Calculated properties

amorphous Al$_{2}$O$_{3}$ surface bearing 7.2 OH groups per nm², reaction MoCl5 → MoCl4* + Cl* at a full inhibitor layer of trichloro(propyl)silane (bound by Si(nPr)Cl3 + H* → SiC3H7Cl2* + HCl; 2.7 per nm²), 1.11 nm² cell | optB88-vdW//r2SCAN+rVV10 (remark: not checked against measurements; from a constrained structure, not a true saddle; one patch of a glass that a learned potential made; the slab has a lower form) | ΔE‡ relative to the separated reactants: 0.47 eV | E$_{a}$ from the adsorbed state: 1.54 eV | inhibitor-induced shift in transition-state energy (inhibited minus uninhibited surface, each at its best site): 2.05 eV
water attack on a Si(OH)$_{3}$-CH$_{2}$SiH$_{3}$ cluster representing SiC or SiCO with Si–C bond rupture in aqueous medium, 1 further explicit water, in pure water, direct path with no adduct | DLPNO-CCSD(T)/CBS//B3LYP-D4 plus ωB97M-V/SMD solvation (remark: this method missed its lab check; the change with temperature is unreliable) | log10 of the reaction rate per bond in 1/s from the Eyring equation for pure water at 80 °C: -18.5 | log10 of the reaction rate per bond in 1/s from the Eyring equation for pure water at 160 °C: -14.1
one Bi atom on substrate-free monolayer 1H-WS$_{2}$ with one vacant W site, where it lands, in a periodic sheet of 80 atoms | HSE06+rVV10 on r2SCAN+rVV10 geometries | HOMO energy relative to the vacuum level on the atom's side: -5.25 eV | lowest unoccupied level relative to vacuum on the atom side: -4.31 eV
Ruddlesden-Popper phase Sr$_{2}$TiO$_{4}$ with 2 Hf substituted for Ti in a cell of 4 formula units, lowest arrangement found, stress-free, space group P21/c, the ideal Ruddlesden-Popper cell's axes a ≤ b | DFT (PBEsol) (remark: the same calculation in PBEsol on the r2SCAN+rVV10 structure missed its lab check) | high-frequency dielectric constant along a: 4.54 | b-axis optical permittivity: 4.54 | ε$_{∞}$ (E ∥ c): 4.47
the reaction Al(Me-amd)* → Al* + Me-amd* on Al-terminated θ-CuAl2(001) precovered with 10.9 Al per nm², 1.46 nm² cell, Me-amd: N,N'-dimethylacetamidinate | r2SCAN+rVV10//rev-vdW-DF2 (remark: the same calculation in rev-vdW-DF2 missed its lab check on clean surfaces' barriers; an adsorbed state may be short-lived; the saddle has no imaginary mode on a rigid slab; the surface itself rearranges) | reverse activation energy relative to the separately adsorbed products: 0.66 eV
Sn single atom + V_S(top) + V_S(bottom), nearest pair, in free-standing 1T-ZrS$_{2}$ monolayer | r2SCAN+rVV10 (remark: this method missed its lab check; may not be converged; the empty opening is metastable) | energy at the penetration transition state, referenced to the free atom: -2.32 eV | energy at the through-sheet saddle point with respect to bulk tin: 1.07 eV | energy relative to an adatom on the pristine sheet at the transition state for passing through: 0.13 eV
gas-phase dissociative electron attachment e⁻ + SnCl3(OEt) → SnCl3⁻ + OEt | B2GP-PLYP-D3(BJ)//ωB97X-D3(BJ) (remark: not checked against measurements; a structure keeps a stray imaginary mode) | thermodynamic threshold energy at 0 K: -1.02 eV
clean (10$\bar{1}$0) surface of AlN, reaction Zn (adatom) + Al (top layer) → Zn (top layer) + Al (adatom) (incorporation of an adatom), 1.23 nm² cell | RPBE//r2SCAN+rVV10 (remark: not checked against measurements) | reaction energy for incorporation (negative = exothermic): 1.66 eV
gas-phase ligand exchange ZnCl2 + Zn(C2H5)2 → Zn(C2H5)Cl + Zn(C2H5)Cl | PW6B95-D3(BJ)//ωB97X-D3(BJ) (remark: not checked against measurements) | heat of reaction ΔH at 298 K: -38.8 kJ/mol
the reaction SiF2I2* → SiF2I* + I* on Si-terminated IrSi(011) (axes b < a < c) | harmonic transition-state theory on RPBE//rev-vdW-DF2 | log10 of the reverse rate constant in s⁻¹ at 300 °C, per site at unit coverages: -4.2 | log10 of the reaction probability per gas-surface collision at 300 °C: -9.3
ferroelectric orthorhombic ZrO$_{2}$, substitutional Ga impurity at the Zr site | r2SCAN with HSE06 band edges (remark: a further charge may be stable; this method missed its lab check) | upper limit of the stable charge-state range: 1 e | lowest stable defect charge state: -1 e
otherwise chlorine-covered germanium (001)-(2×1) surface, reaction H* + H* → H2(g) (recombinative desorption) at the two atoms of one dimer (Ge-H and Ge-H), 2.56 nm² cell | r2SCAN+rVV10 (remark: this method missed its lab check on barriers) | energy barrier: 2.15 eV | activation energy of the reverse reaction starting from the adsorbed products: 0.85 eV
InGaZnO$_{4}$ (amorphous), O atom (neighbours Ga at 1.83 Å (which has 4 O), In at 2.18 Å (6 O), In at 2.21 Å (6 O); 3.71 Å from the defect) at an O vacancy holding one H (charge -1; as H on metal; the missing O was bonded to 1 In and 2 Ga; nearest metals Ga at 1.5 Å, Zn at 1.6 Å, Zn at 2.3 Å, Ga at 2.5 Å and Ga at 3.0 Å) | DFT (r2SCAN) (remark: such values missed their lab check; a learned potential made the glass; metals trap two of the electrons, and in HSE06 such forms are almost never as stable as charge +1) | C_Q(¹⁷O): 4.79 MHz | quadrupolar asymmetry parameter η$_{Q}$: 0.39
β-Mn-type Mo$_{3}$Re$_{2}$C, r2SCAN structure | DFT (r2SCAN) | areal ballistic conductance for transport normal to the (001) plane: 0.405 ×10¹⁵ S/m² | areal ballistic conductance for transport normal to the (110) plane: 0.380 ×10¹⁵ S/m² | areal ballistic conductance for transport normal to the (111) plane: 0.384 ×10¹⁵ S/m²
clean Ir(111), ordered monolayer of the carboxylic acid C19H38O2 (R-COOH → RCOO* + ½ H2, R = octadecyl), 5.24 molecules per nm², 1 per cell | rev-vdW-DF2 (remark: not checked against measurements; a thicker slab probably binds a little more strongly) | energy change per molecule on reaction of the gas with the uncoated surface (negative if energy is released): -2.09 eV | reaction energy per unit area relative to the uncoated surface and gas-phase molecules (negative = favorable): -10.9 eV/nm²
InGaZnO4 (R3m) with Nb on 25% of the Zn sites (3.1×10²¹ cm⁻³), crystal with Ga and Zn in separate layers, periodic array of neutral dopants, at the undoped r2SCAN lattice, no spin-orbit coupling | DFT (r2SCAN) (remark: not checked against measurements) | net magnetic moment per dopant: 2.01 μB | μ(Nb): 1.49 μB | contribution of Nb's neighbours to the magnetic moment: 0.07 μB
dried amorphous SiO2, with strained, exposed Si and 1.4 free OH per nm², F atom (bonded to B; one of 3 alike) of intact adsorbed BF3, coverage 0.69 per nm² | PBEsol ΔSCF on r2SCAN+rVV10 geometries (remark: not checked against measurements; one small patch, and a learned potential made the glass; the surface is metastable, as it has a lower form; at best metastable, as a reacted form is lower) | chemical shift ΔE$_{b}$ of the fluorine 1s binding energy relative to fluorine bonded to boron in BF$_{3}$ vapour: -3.50 eV
gaseous SnFCl2, name: dichlorofluorotin | ωB97M-V//ωB97X-D3(BJ) (remark: not checked against measurements) | vertical IE: 10.05 eV | adiabatic IP: 9.05 eV | VEA: 3.35 eV | adiabatic electron affinity E$_{ea}$: 4.10 eV | vertical detachment energy of the anion: 4.58 eV
GeSi$_{3}$ [P$\bar{4}$m2], substitutional Pd impurity at the Si site, an ordered alloy, on the 1c site with 4 Si neighbours at a mean 2.36 Å | DFT (r2SCAN) | d$_{NN}$(Pd–Si) at q = +2: 2.37 Å | off-center displacement of Pd (charge state +2): 0.11 Å | d$_{NN}$(Pd–Si) at q = +1: 2.36 Å | off-center displacement of Pd (charge state +1): 0.06 Å | d$_{NN}$(Pd–Si) at q = 0: 2.32 Å | off-center displacement of Pd (charge state 0): 0.23 Å
reaction SiN(CH3)2* + H* → HN(CH3)2* + Si* on Si-terminated C54-TiSi2(111) | RPBE//rev-vdW-DF2 (remark: the saddle is only one stage's, and another may be higher; DFT didn't follow the whole path) | activation energy relative to the separately adsorbed reactants: 1.08 eV
H interstitial near the amorphous Al$_{2}$O$_{3}$/amorphous InGa$_{3}$Zn$_{2}$O$_{8}$ interface, 0.6 Å into the amorphous InGa3Zn2O8 from interface 1, bonded to 1 O at charge +1, bonded to 1 Zn at charge -1, Fermi level at the VBM of amorphous InGa3Zn2O8, against H2 molecules | HISS (remark: one site in one model; its depth differs with its charge; not checked against measurements) | formation energy (q = +1): -3.87 eV
Mn–Ba pair (neutral atoms, isolated), lowest electronic state found, spin-unrestricted | scalar-relativistic r2SCAN | expectation value of the total spin-squared operator S² at r = 1.3 Å: 0.75 | expectation value of the total spin-squared operator S² at r = 1.4 Å: 0.75 | expectation value of the total spin-squared operator S² at r = 1.5 Å: 0.76 | expectation value of the total spin-squared operator S² at r = 1.6 Å: 0.76 | expectation value of the total spin-squared operator S² at r = 1.8 Å: 3.87 | expectation value of the total spin-squared operator S² at r = 2 Å: 4.12
Zn substituting for W in free-standing monolayer 2H-WS$_{2}$ | dielectric-dependent range-separated hybrid r2SCAN (remark: such values missed their lab check) | transition level ε(+1/0) measured from the VBM: 0.56 eV | transition level ε(+1/0) measured down from the CBM: 2.37 eV | defect level ε(+1/0) with respect to the vacuum level: -5.87 eV | transition level ε(0/-1) measured from the VBM: 1.53 eV | transition level ε(0/-1) measured down from the CBM: 1.40 eV | defect level ε(0/-1) with respect to the vacuum level: -4.90 eV
gas-phase ion-pair formation e⁻ + AlCp → Al⁺ + Cp⁻ + e⁻ | r2SCAN-D4//ωB97X-D3(BJ) (remark: not checked against measurements) | thermodynamic threshold energy at 0 K: 8.37 eV
antipolar orthorhombic (Pbca) Hf0.5Zr0.5O2 with La on 6.25% of the cation sites and compensating vacancies on 1.56% of the O sites, clamped to the polar phase's (001) plane at -2% biaxial strain, in its own lowest orientation, one quasi-random Hf15Zr15La2O63 cell | DFT (PBEsol) (remark: not checked against measurements) | total energy difference with respect to the Pca2_1 ferroelectric film: -34.6 meV per formula unit
amorphous In-Ga-Zn oxide (In:Ga:Zn = 2:1:2), Zn atom (bonded to 5 O; 3.87 Å from the defect) at an O vacancy (charge 0; the missing O was bonded to 2 In and 2 Zn; nearest metals In at 2.0 Å, In at 2.2 Å, Zn at 2.6 Å, Zn at 3.1 Å and In at 3.7 Å) | DFT (r2SCAN) (remark: such values missed their lab check; a learned potential made the glass; it may ionize in a larger cell) | ⁶⁷Zn quadrupolar coupling constant C_Q: 21.1 MHz | quadrupolar asymmetry parameter η$_{Q}$: 0.79
monoclinic HfO$_{2}$ [P2$_{1}$/c], pair made of a substitutional Ti impurity at the Hf site and the H interstitial, in its lowest form at each charge | DD-r2SCAN (remark: the pair may not be bound; the supercell may bias an open shell's anisotropy; not checked against measurements) | lowest principal value of the elastic dipole tensor for q = -2, E$_{F}$ = E$_{VBM}$ (positive = expansive): -4.4 eV | intermediate principal value of the elastic dipole tensor (positive = expansive) for charge state -2, Fermi level at the VBM: 1.5 eV | highest principal component of the elastic dipole tensor, P$_{max}$ (charge state -2, Fermi level at the valence band maximum, positive for expansion of the host): 11.0 eV
clean TiN(100), reaction HfCl4 → HfCl4* (between the inhibitors) at a full inhibitor layer of acetylacetone (enol) (bound by Hacac → C5H7O2* + ½ H2; 3.4 per nm²), less one molecule per cell,, 1.78 nm² cell | optB88-vdW//r2SCAN+rVV10 (remark: not checked against measurements) | E(adsorbed products) − E(separated reactants): -2.00 eV
gaseous SiCl3(OMe)⁺, doublet, cation of: trichloro(methoxy)silane | ωB97X-D3(BJ) | highest Cl Hirshfeld spin population: 0.06 | Hirshfeld spin population on the methoxo ligand: 0.91
β-Ga$_{2}$O$_{3}$(010) slab with a fluorinated surface holding 11.6 F per nm², ligand transfer F* + AlH(CH3)2 → H* + AlF(CH3)2, which hands H to a top Ga atom (originally bonded to 3 F and 2 O), 1.37 nm² cell | r2SCAN+rVV10 (remark: the surface is metastable, as it has a lower form) | d_H-Ga (new bond, product): 1.51 Å
amorphous In-Ga-Zn oxide (In:Ga:Zn = 2:1:3), O atom (bonded to 3 In and 1 Ga; 3.67 Å from the defect) at an O vacancy holding one H (charge -1; as H on metal; the missing O was bonded to 1 In and 2 Zn; nearest metals Zn at 1.9 Å, Zn at 2.2 Å, In at 2.4 Å, In at 2.8 Å and Zn at 3.1 Å) | HSE06 on r2SCAN geometries (remark: such values missed their lab check; a learned potential made the glass; it may ionize in a larger cell; metals trap two of the electrons, and in HSE06 such forms are almost never as stable as charge +1) | C_Q(¹⁷O): -2.94 MHz
TiHF3 adsorbed on Al-terminated Al3Ti(110) | rev-vdW-DF2 | q$_{Bader}$(ads): -1.99 e | change in work function due to adsorption of one adsorbate per 1.4 nm²: 0.15 eV | highest harmonic vibrational frequency of the adsorbate: 1262 1/cm